First-principles data

We ran HSE on ZrTaGa (P4/nmm) (remark: doubtful: it includes the strain energy of another functional's geometry) and found that its formation energy is -0.47 eV per atom. When V₂GeO (R3m) is calculated with RPA@r2SCAN, the formation energy is -0.98 eV per atom. When CaSb₂ZrO₆ (R3) is calculated with GGA-PBEsol, the formation energy is -2.28 eV per atom. When Mg4RhAg (P4/mmm) is calculated with r2SCAN+SOC (remark: doubtful: it includes the strain energy of another functional's geometry), the formation energy is -0.30 eV per atom. We ran PET-MAD-S 1.6 (machine-learned potential) on Ga3AlAs3N (R3m) and found that its formation energy is -0.34 eV per atom. When NbWS₃Se (P3m1) is calculated with SCAN+rVV10, the formation energy is -0.97 eV per atom. We ran AM05 on Ta₃Ge₄Si₂ (C222) and found that its formation energy is -0.42 eV per atom. When RbAlSe₂ (R3̄m) is calculated with GGA-PBEsol, the formation energy is -0.99 eV per atom. We ran HSE on PtSi₂ (Pnnm) and found that its formation energy is -0.50 eV per atom. We ran rVV10 on ordered BaGa₀.₅Al₀.₅ (R3m) and found that its formation energy is -0.29 eV per atom. When Ta₄Nb₅ (P3̄m1) is calculated with HSE (remark: doubtful: it includes the strain energy of another functional's geometry), the formation energy is 0.00 eV per atom. We ran PET-OMat-S (machine-learned potential) on ZrRuNiZn (Pmmm) and found that its formation energy is -0.41 eV per atom. When Ba2ZnAl (R3m) is calculated with PET-OMAD-S (machine-learned potential), the formation energy is -0.16 eV per atom. We ran r²SCAN on Zr₄NiPd (P4/mmm) and found that its formation energy is -0.37 eV per atom. When CdNSe₃ (R3̄) is calculated with mBEEF (remark: doubtful: it includes the strain energy of another functional's geometry), the formation energy is 0.27 eV per atom. We ran LDA on CaMgGe₃ (Pmn2₁) (remark: doubtful: it includes the strain energy of another functional's geometry) and found that its formation energy is -0.23 eV per atom. When TiNb₃Al₄ (Pm) is calculated with AM05 (remark: doubtful: it includes the strain energy of another functional's geometry), the formation energy is -0.28 eV per atom. When ZrTa2AlC2 (P63/mmc) is calculated with LDA (remark: doubtful: it includes the strain energy of another functional's geometry), the formation energy is -0.72 eV per atom. When Zn₅Ag (P4/mmm) is calculated with HSE (remark: doubtful: it includes the strain energy of another functional's geometry), the formation energy is 0.01 eV per atom. We ran GGA-PBEsol on ScPtCo₄ (F4̄3m) and found that its formation energy is -0.30 eV per atom. When Ta₂Nb₃WC₄ (Pm) is calculated with mBEEF (remark: doubtful: it includes the strain energy of another functional's geometry), the formation energy is -0.48 eV per atom. When TaZnAl₂ (I4̄m2) is calculated with GGA-PBEsol, the formation energy is -0.19 eV per atom. When SrNiSi (P4/nmm) is calculated with HSE, the formation energy is -0.47 eV per atom. When Cs2YbCl4 (I4/mmm) is calculated with PET-OMat-S (machine-learned potential), the formation energy is -2.08 eV per atom. When IrPdCuGa (F4̄3m) is calculated with PET-OMAD-S (machine-learned potential), the formation energy is -0.34 eV per atom. When ordered Ga₀.₂Al₀.₈As (I4̄m2) is calculated with r²SCAN, the formation energy is -0.60 eV per atom. We ran r²SCAN on V₄InSiC₂ (P6̄m2) and found that its formation energy is -0.53 eV per atom. When ZrVPb (I4/mmm) is calculated with PET-MAD-S 1.6 (machine-learned potential), the formation energy is -0.05 eV per atom. When Hg₃CdSe₂Te₂ (R3m) is calculated with HSE, the formation energy is -0.38 eV per atom. We ran GGA-PBEsol on SrCaNCl (P63mc) and found that its formation energy is -1.58 eV per atom. We ran MACE-MPA-0+D3(BJ) (machine-learned potential) on InGeS₃ (C2/m) and found that its formation energy is -0.47 eV per atom. We ran GAM on LaIrAu (P6̄m2) (remark: doubtful: it relaxed to a cell whose proportions differ from the given one's by over 8%) and found that its formation energy is -0.18 eV per atom.